Compound; Symmetry; Case; Method; Remark; Result
Au2Ti; I4/mmm, #139; (001) slab, 4.2 Å film; WC; -; "density of states within about 0.2 eV of the Fermi level 1.300 states/eV per atom; spin polarisation near the Fermi level 7.71 %; largest spin moment on one atom 0.322 μB"
PbSeO3; P21/m; Au substituting for Pb, 1 in 6; r2SCAN+rVV10; -; "net spin moment of the cell 1 μB; largest spin moment on one atom 0.466 μB"
Sb2SeTe2; -; neutral Te vacancy in a sheet, 35-atom cell; HSEsol; -; electron affinity 4.2 eV
Bi2La; Cmce, #64; -; DFT (PBEsol); doubtful; density of states within about 0.4 eV of the Fermi level 0.455 states/eV per atom
MoReS4; Cm; -; PET-OMAD-S (machine-learned potential); doubtful: it includes the strain energy of another functional's geometry; formation energy -0.7 eV/atom
ordered CdS0.5Se0.5; P4/mmm, #123; (110) slab, 5.5 Å film; DFT (LDA); -; electron affinity 5.0 eV
IOY; P4/nmm, #129; -; PBE+D3(BJ); -; highest zone-centre vibration of the computed cell 578.8 cm⁻¹
BiI6Sb; R3, #146; isolated sheet, 3 layers; PBE+D3(BJ); -; electron affinity 3.9 eV